DFT results

[PBE] AuCu3-type In₃Y (Pm3̄m, no. 221): bulk modulus = 54 GPa
[HSE06@PBE] Bi₃S₂Sb₃SeTe₆, two-dimensional structure, -0.8% biaxial strain in its plane: calculated band gap = 1.27 eV